According to r²SCAN+rVV10, amorphous Hf46Zr29Ba25 oxide (remark: a learned potential made the glass; this method failed its lab check; its conductivities tend to be low) has a thermal conductivity (Allen-Feldman, 100 K) of 0.348 W/(m·K), a thermal conductivity (Allen-Feldman, 150 K) of 0.464 W/(m·K), a thermal conductivity (Allen-Feldman, 200 K) of 0.550 W/(m·K), a thermal conductivity (Allen-Feldman, 250 K) of 0.610 W/(m·K), a thermal conductivity (Allen-Feldman, 400 K) of 0.706 W/(m·K) and a thermal conductivity (Allen-Feldman, 500 K) of 0.735 W/(m·K).

At the r²SCAN+rVV10 level, amorphous Ge45As17Se38 (remark: a learned potential made the glass; this method failed its lab check; its conductivities tend to be low) shows a thermal conductivity (Allen-Feldman, 100 K) of 0.183 W/(m·K), a thermal conductivity (Allen-Feldman, 150 K) of 0.197 W/(m·K), a thermal conductivity (Allen-Feldman, 200 K) of 0.203 W/(m·K), a thermal conductivity (Allen-Feldman, 250 K) of 0.206 W/(m·K), a thermal conductivity (Allen-Feldman, 400 K) of 0.210 W/(m·K) and a thermal conductivity (Allen-Feldman, 500 K) of 0.211 W/(m·K).

According to r²SCAN+rVV10, amorphous Ge44Sb14Se29Te13 (remark: a learned potential made the glass; this method failed its lab check; its conductivities tend to be low) has a thermal conductivity (Allen-Feldman, 600 K) of 0.183 W/(m·K).

At the r²SCAN+rVV10 level, amorphous Al-Ta-Ti-O (cation ratio Al:Ta:Ti = 70:24:6) (remark: a learned potential made the glass; this method failed its lab check; its conductivities tend to be low) shows a thermal conductivity (Allen-Feldman, 600 K) of 1.28 W/(m·K).

At the r²SCAN+rVV10 level, amorphous Ta-Al-Ti-O (cation ratio Ta:Al:Ti = 65:27:8) (remark: a learned potential made the glass; this method failed its lab check; its conductivities tend to be low) shows a thermal conductivity (Allen-Feldman, 100 K) of 0.350 W/(m·K), a thermal conductivity (Allen-Feldman, 150 K) of 0.486 W/(m·K), a thermal conductivity (Allen-Feldman, 200 K) of 0.588 W/(m·K), a thermal conductivity (Allen-Feldman, 250 K) of 0.665 W/(m·K), a thermal conductivity (Allen-Feldman, 400 K) of 0.801 W/(m·K) and a thermal conductivity (Allen-Feldman, 500 K) of 0.847 W/(m·K).

At the r²SCAN+rVV10 level, amorphous Hf-Si-Al-O (cation ratio Hf:Si:Al = 40:34:26) (remark: a learned potential made the glass; this method failed its lab check; its conductivities tend to be low) shows a thermal conductivity (Allen-Feldman, 600 K) of 0.879 W/(m·K).

According to r²SCAN+rVV10, amorphous Ga-Sn-O (cation ratio Ga:Sn = 74:26) (remark: a learned potential made the glass; this method failed its lab check; its conductivities tend to be low) has a thermal conductivity (Allen-Feldman, 600 K) of 1.02 W/(m·K).

According to r²SCAN+rVV10, amorphous Ti-Ta-Zn-O (cation ratio Ti:Ta:Zn = 73:14:13) (remark: a learned potential made the glass; this method failed its lab check; its conductivities tend to be low) has a thermal conductivity (Allen-Feldman, 600 K) of 1.24 W/(m·K).

According to r²SCAN+rVV10, amorphous germanium-tellurium-sulfur (5 at.% Ge, 14 at.% Te and 81 at.% S) (remark: a learned potential made the glass; this method failed its lab check; its conductivities tend to be low) has a thermal conductivity (Allen-Feldman, 600 K) of 0.158 W/(m·K).

According to r²SCAN+rVV10, amorphous Ga95Zn5 oxide (remark: a learned potential made the glass; this method failed its lab check; its conductivities tend to be low) has a thermal conductivity (Allen-Feldman, 100 K) of 0.504 W/(m·K), a thermal conductivity (Allen-Feldman, 150 K) of 0.675 W/(m·K), a thermal conductivity (Allen-Feldman, 200 K) of 0.788 W/(m·K), a thermal conductivity (Allen-Feldman, 250 K) of 0.866 W/(m·K), a thermal conductivity (Allen-Feldman, 400 K) of 0.989 W/(m·K) and a thermal conductivity (Allen-Feldman, 500 K) of 1.03 W/(m·K).

According to r²SCAN+rVV10, amorphous Ta56Ti37Sc7 oxide (remark: a learned potential made the glass; this method failed its lab check; its conductivities tend to be low) has a thermal conductivity (Allen-Feldman, 600 K) of 0.940 W/(m·K).

According to r²SCAN+rVV10, amorphous Ge44As8Se24Te24 (remark: a learned potential made the glass; this method failed its lab check; its conductivities tend to be low) has a thermal conductivity (Allen-Feldman, 100 K) of 0.159 W/(m·K), a thermal conductivity (Allen-Feldman, 150 K) of 0.168 W/(m·K), a thermal conductivity (Allen-Feldman, 200 K) of 0.172 W/(m·K), a thermal conductivity (Allen-Feldman, 250 K) of 0.174 W/(m·K), a thermal conductivity (Allen-Feldman, 400 K) of 0.176 W/(m·K) and a thermal conductivity (Allen-Feldman, 500 K) of 0.177 W/(m·K).

According to r²SCAN+rVV10, amorphous Y35Si30B27Al8 oxide (remark: a learned potential made the glass; this method failed its lab check; its conductivities tend to be low) has a thermal conductivity (Allen-Feldman, 100 K) of 0.407 W/(m·K), a thermal conductivity (Allen-Feldman, 150 K) of 0.545 W/(m·K), a thermal conductivity (Allen-Feldman, 200 K) of 0.636 W/(m·K), a thermal conductivity (Allen-Feldman, 250 K) of 0.699 W/(m·K), a thermal conductivity (Allen-Feldman, 400 K) of 0.804 W/(m·K) and a thermal conductivity (Allen-Feldman, 500 K) of 0.842 W/(m·K).

At the r²SCAN+rVV10 level, amorphous Si-Ca-Mg-O (cation ratio Si:Ca:Mg = 55:36:9) (remark: a learned potential made the glass; this method failed its lab check; its conductivities tend to be low) shows a thermal conductivity (Allen-Feldman, 600 K) of 0.961 W/(m·K).

At the r²SCAN+rVV10 level, amorphous Sb50As19S31 (remark: a learned potential made the glass; this method failed its lab check; its conductivities tend to be low) shows a thermal conductivity (Allen-Feldman, 600 K) of 0.176 W/(m·K).

At the r²SCAN+rVV10 level, amorphous Al-La-Zr-O (cation ratio Al:La:Zr = 61:25:14) (remark: a learned potential made the glass; this method failed its lab check; its conductivities tend to be low) shows a thermal conductivity (Allen-Feldman, 600 K) of 1.11 W/(m·K).

According to r²SCAN+rVV10, amorphous germanium-selenium-sulfur (49 at.% Ge, 14 at.% Se and 37 at.% S) (remark: a learned potential made the glass; this method failed its lab check; its conductivities tend to be low) has a thermal conductivity (Allen-Feldman, 600 K) of 0.240 W/(m·K).

According to r²SCAN+rVV10, amorphous Zn-Sn-Al-O (cation ratio Zn:Sn:Al = 69:24:7) (remark: a learned potential made the glass; this method failed its lab check; its conductivities tend to be low) has a thermal conductivity (Allen-Feldman, 100 K) of 0.455 W/(m·K), a thermal conductivity (Allen-Feldman, 150 K) of 0.596 W/(m·K), a thermal conductivity (Allen-Feldman, 200 K) of 0.691 W/(m·K), a thermal conductivity (Allen-Feldman, 250 K) of 0.756 W/(m·K), a thermal conductivity (Allen-Feldman, 400 K) of 0.854 W/(m·K) and a thermal conductivity (Allen-Feldman, 500 K) of 0.883 W/(m·K).

According to r²SCAN+rVV10, amorphous Al-Hf-Sr-O (cation ratio Al:Hf:Sr = 75:15:10) (remark: a learned potential made the glass; this method failed its lab check; its conductivities tend to be low) has a thermal conductivity (Allen-Feldman, 100 K) of 0.400 W/(m·K), a thermal conductivity (Allen-Feldman, 150 K) of 0.610 W/(m·K), a thermal conductivity (Allen-Feldman, 200 K) of 0.774 W/(m·K), a thermal conductivity (Allen-Feldman, 250 K) of 0.897 W/(m·K), a thermal conductivity (Allen-Feldman, 400 K) of 1.11 W/(m·K) and a thermal conductivity (Allen-Feldman, 500 K) of 1.17 W/(m·K).

At the r²SCAN+rVV10 level, amorphous Hf-Pb-Si-O (cation ratio Hf:Pb:Si = 65:25:10) (remark: a learned potential made the glass; this method failed its lab check; its conductivities tend to be low) shows a thermal conductivity (Allen-Feldman, 600 K) of 0.704 W/(m·K).

According to r²SCAN+rVV10, amorphous Y-doped HfO2 (15 cation % Y) (remark: a learned potential made the glass; this method failed its lab check; its conductivities tend to be low) has a thermal conductivity (Allen-Feldman, 600 K) of 0.996 W/(m·K).

At the r²SCAN+rVV10 level, amorphous Ta-Al-O (cation ratio Ta:Al = 59:41) (remark: a learned potential made the glass; this method failed its lab check; its conductivities tend to be low) shows a thermal conductivity (Allen-Feldman, 100 K) of 0.343 W/(m·K), a thermal conductivity (Allen-Feldman, 150 K) of 0.482 W/(m·K), a thermal conductivity (Allen-Feldman, 200 K) of 0.585 W/(m·K), a thermal conductivity (Allen-Feldman, 250 K) of 0.663 W/(m·K), a thermal conductivity (Allen-Feldman, 400 K) of 0.801 W/(m·K) and a thermal conductivity (Allen-Feldman, 500 K) of 0.848 W/(m·K).

At the r²SCAN+rVV10 level, amorphous Ti-Hf-Pb-O (cation ratio Ti:Hf:Pb = 61:31:8) (remark: a learned potential made the glass; this method failed its lab check; its conductivities tend to be low) shows a thermal conductivity (Allen-Feldman, 100 K) of 0.390 W/(m·K), a thermal conductivity (Allen-Feldman, 150 K) of 0.576 W/(m·K), a thermal conductivity (Allen-Feldman, 200 K) of 0.719 W/(m·K), a thermal conductivity (Allen-Feldman, 250 K) of 0.824 W/(m·K), a thermal conductivity (Allen-Feldman, 400 K) of 0.995 W/(m·K) and a thermal conductivity (Allen-Feldman, 500 K) of 1.05 W/(m·K).

At the r²SCAN+rVV10 level, amorphous In54Zn34Si6Sn6 oxide (remark: a learned potential made the glass; this method failed its lab check; its conductivities tend to be low) shows a thermal conductivity (Allen-Feldman, 600 K) of 0.829 W/(m·K).